r2SCAN with HSE06 band edges predicts that the Zn interstitial in alpha-quartz SiO₂ (dopant-favourable growth limit, μ_Zn − μ_Zn(elemental) = 0 eV) (remark: a lower state may be missing; not checked against measurements) has an energy of formation for net charge +1 with the electron chemical potential at the VBM of -0.63 eV, an energy of formation for net charge 0 with the electron chemical potential at the VBM of 4.07 eV, an energy of formation for net charge -1 with the electron chemical potential at the VBM of 11.28 eV and an energy of formation for net charge -2 with the electron chemical potential at the VBM of 18.01 eV. r2SCAN with HSE06 band edges gives interstitial Ar in ZrO2 (Pca21) (in the growth that favours it most, with chemical potentials relative to the elements of 0 eV for Ar) (remark: a lower state may be missing; the guest may have taken a host atom's site; not checked against measurements) an energy of formation for net charge +3 with the electron chemical potential at the VBM of 2.93 eV and an energy of formation for net charge +2 with the electron chemical potential at the VBM of 3.53 eV. r2SCAN with HSE06 band edges predicts that the Mo interstitial in ceria (CeO₂) (Fm3̄m) (dopant-favourable growth limit, μ_Mo − μ_Mo(elemental) = -0.04 eV) (remark: a lower state may be missing; not checked against measurements) has an energy of formation for net charge +3 with the electron chemical potential at the VBM of -6.19 eV, an energy of formation for net charge +2 with the electron chemical potential at the VBM of -4.46 eV and a defect formation energy at mid-gap of -0.84 eV. r2SCAN+rVV10 with HSE06 band edges predicts that Ti incorporated on the Ge sublattice in alpha-GeSe (dopant-favourable growth limit, (Δμ_Ti, Δμ_Ge) = (-3.03, 0) eV with respect to the elements) (remark: the defect may not keep this charge in a larger cell; not checked against measurements) has an energy of formation for net charge -3 with the electron chemical potential at the VBM of 6.34 eV.